thermal ALD of Ir on Ir(111) from Ir(CH2CHCHCH2)Cp, then O2, then H2, doses: 10 Pa for 2 s then 100 Pa for 10 s then 100 Pa for 10 s, with 5 s purges; a mean-field microkinetic model on optB88-vdW//rev-vdW-DF2 (worse than guessing on published processes) (remark: this model missed its lab check; the model has no sink for the precursor's carbon, so any that stays limits growth; self-limited growth); net Ir growth per cycle (300 °C): 1.8 atoms/nm²